Simulation summary

[r²SCAN+rVV10] otherwise clean Si(001)-2×1, with its top layer of Ge, reaction SiHCl* → Si* + HCl(g) (elimination from an adsorbed fragment; the group's Cl leaves with one of its own H atoms) bridging the two atoms of one dimer (Ge and Ge), 2.36 nm² cell: zero-point correction to the activation barrier = -0.06 eV, ZPE(separated products) − ZPE(initial state) = -0.08 eV